With revTPSS, we obtain for cubic Laves phase TaCo2 a DOS within ~0.2 eV of EF of 1.290 states/eV per atom, a degree of spin polarisation around EF of -25.48 % and a largest local spin magnetic moment μ_spin of 0.361 μB. Calculations on SrAgGa3 (space group I4mm) with DFT-PBEsol yield a DOS within ~0.2 eV of EF of 0.340 states/eV per atom, a GH of 27.39 GPa, a Young's modulus E in the Hill approximation of 71.30 GPa, an elastic tensor component C11 of 94.10 GPa, an elastic tensor component C12 of 27.48 GPa and an elastic tensor component C13 of 51.14 GPa. Calculations on Ca5In4Sn (space group P4/mmm) with AM05 yield a DOS within ~0.2 eV of EF of 0.495 states/eV per atom. With DFT (r2SCAN), we obtain for Ti2Ru2Co2ZnAl (space group P-4m2) a DOS within ~0.2 eV of EF of 0.658 states/eV per atom, a GH of 96.37 GPa, a Young's modulus E in the Hill approximation of 250.8 GPa, an elastic tensor component C11 of 340.1 GPa, an elastic tensor component C12 of 139.6 GPa and an elastic tensor component C13 of 150.1 GPa. Calculations on Zr2GeP3 (space group P-4m2) with TASK yield a DOS within ~0.2 eV of EF of 0.276 states/eV per atom. With DFT (r2SCAN), we obtain for Hf5Pd (space group Cmmm) (+1% uniaxial strain along [100]) a DOS within ~0.2 eV of EF of 1.137 states/eV per atom, an energy difference ΔE with respect to the unstrained lattice of 0.981 meV atom⁻¹ and a σ (uniaxial, tension positive) of 1.371 GPa. With LDA+U, we obtain for AgInVF6 (space group F-43m) a DOS within ~0.2 eV of EF of 0.893 states/eV per atom, a degree of spin polarisation around EF of 100 % and a largest local spin magnetic moment μ_spin of 1.088 μB. Calculations on TaPCl (space group Cm) (+1% biaxial strain in the (001) plane) with MS0 yield a DOS within ~0.2 eV of EF of 0.265 states/eV per atom. Calculations on cubic TiC (+0.5% uniaxial strain along [110]) with DFT (LDA) yield a DOS within ~0.2 eV of EF of 0.154 states/eV per atom and a mean Fermi speed of 5.445 10⁵ m/s. With DFT (r2SCAN), we obtain for YLu2Au3 (space group P4/mmm) (on the lattice of YSc2Au3) a DOS within ~0.2 eV of EF of 0.460 states/eV per atom. Calculations on LaCo2Zn2 (space group I4/mmm) (on the lattice of LaPt2Zn2) with DFT-PBEsol yield a DOS within ~0.2 eV of EF of 1.322 states/eV per atom, a degree of spin polarisation around EF of -55.45 %, a GH of 20.33 GPa, a Young's modulus E in the Hill approximation of 50.60 GPa, an elastic tensor component C11 of 55.60 GPa and an elastic tensor component C12 of 21.11 GPa. With DFT (r2SCAN), we obtain for SrCa3Cu4 (space group P3m1) (+2% uniaxial strain along [1-100], other dimensions held) a DOS within ~0.2 eV of EF of 0.517 states/eV per atom, an energy difference ΔE with respect to the unstrained lattice of 2.328 meV atom⁻¹ and a σ (uniaxial, tension positive) of 1.332 GPa. Calculations on TiMo5Ge2 (space group P-4m2) (at 8 GPa) with DFT (r2SCAN) yield a DOS within ~0.2 eV of EF of 0.429 states/eV per atom. Calculations on NbSnS3Se (space group Pm) with EV93 yield a DOS within ~0.2 eV of EF of 0.440 states/eV per atom. With rVV10, we obtain for V2MoGe2 (space group P4/mbm) (+1% biaxial strain in the (110) plane) a DOS within ~0.2 eV of EF of 0.929 states/eV per atom. With DFT (r2SCAN), we obtain for Mn5Ir (space group Amm2) (on the lattice of Mn5Ni) a DOS within ~0.2 eV of EF of 1.015 states/eV per atom. With DFT (r2SCAN), we obtain for In3AlSb4 (space group P2/m) (+2.4% shear strain between [100] and [010]) a DOS within ~0.2 eV of EF of 0.595 states/eV per atom, an energy difference ΔE with respect to the unstrained lattice of 1.115 meV atom⁻¹ and a τ_shear of 0.543 GPa. Calculations on VC (space group Cmcm) with HSEsol yield a DOS within ~0.2 eV of EF of 0.328 states/eV per atom and a mean Fermi speed of 6.646 10⁵ m/s. With PBEsol+SOC, we obtain for FeNi2Ga (space group P4/mmm) a DOS within ~0.2 eV of EF of 0.915 states/eV per atom, a largest local spin magnetic moment μ_spin of 2.397 μB and a largest single-atom μ_orb (magnitude) of 0.087 μB. Calculations on WC-type NbN with DFT (LDA) yield a DOS within ~0.2 eV of EF of 0.128 states/eV per atom. Calculations on InBi (space group I4/m) with AM05 yield a DOS within ~0.2 eV of EF of 0.521 states/eV per atom. Calculations on CoPd (space group Pmma) (+1.5% biaxial strain in the (001) plane) with PBEsol+SOC yield a DOS within ~0.2 eV of EF of 1.162 states/eV per atom, a largest local spin magnetic moment μ_spin of 1.910 μB and a largest single-atom μ_orb (magnitude) of 0.093 μB. In the lab, unstrained CoPd (phase not stated) shows an ordered moment of 1.97 μB (for Co, neutron diffraction). Calculations on WNi3 (space group P4/mmm) with BEEF-vdW yield a DOS within ~0.2 eV of EF of 1.427 states/eV per atom and a mean Fermi speed of 2.377 10⁵ m/s. With hybrid DFT (HSE06), we obtain for Sn2Cd2SeTe3 (space group R-3m) a DOS within ~0.2 eV of EF of 0.060 states/eV per atom. Calculations on Rb2CoF4 (space group I4/mmm) (-2% uniaxial strain along [110]) with DFT (r2SCAN) yield a DOS within ~0.2 eV of EF of 0.592 states/eV per atom, a degree of spin polarisation around EF of -100 %, a largest local spin magnetic moment μ_spin of 2.748 μB and a σ (uniaxial, tension positive) of -1.543 GPa. With hybrid DFT (HSE06), we obtain for ZrSi3C2Ge2 (space group P-4m2) a DOS within ~0.2 eV of EF of 0.231 states/eV per atom. With DFT-PBEsol, we obtain for La3In2Ga (space group P-3m1) a DOS within ~0.2 eV of EF of 0.603 states/eV per atom, a GH of 23.07 GPa, a Young's modulus E in the Hill approximation of 60.77 GPa, an elastic tensor component C11 of 97.97 GPa, an elastic tensor component C12 of 40.07 GPa and an elastic tensor component C13 of 27.71 GPa. With DFT (LDA), we obtain for CePt (space group Pm-3m) a DOS within ~0.2 eV of EF of 3.197 states/eV per atom, a mean Fermi speed of 1.812 10⁵ m/s, a degree of spin polarisation around EF of 47.72 % and a largest local spin magnetic moment μ_spin of 0.544 μB. With BEEF-vdW, we obtain for CrCl3 (space group Pm-3m) (on the lattice of MoCl3) a DOS within ~0.2 eV of EF of 1.361 states/eV per atom, a mean Fermi speed of 1.291 10⁵ m/s, a degree of spin polarisation around EF of 77.71 % and a largest local spin magnetic moment μ_spin of 2.945 μB. In experiments on unstrained CrCl3 (vacancy-ordered CdCl2 type), the ordered moment is 3 μB (for Cr). With AM05, we obtain for Sr4AuZn3 (space group Pmm2) (-1% biaxial strain in the (001) plane) a DOS within ~0.2 eV of EF of 0.765 states/eV per atom. With DFT (r2SCAN), we obtain for Sr2FeIr4Ge3 (space group P-4m2) (on the lattice of Ca2FeIr4Ge3) a DOS within ~0.2 eV of EF of 0.482 states/eV per atom, a degree of spin polarisation around EF of -30.66 % and a largest local spin magnetic moment μ_spin of 3.176 μB. Calculations on Ti2TaCu6 (space group P6/mmm) (at 6 GPa) with DFT-PBEsol yield a DOS within ~0.2 eV of EF of 0.474 states/eV per atom.